DFT results

We ran DFT-r2SCAN on K4MnO4 (P-1) and found that its shear modulus is 15 GPa and its Young's modulus of elasticity is 41 GPa.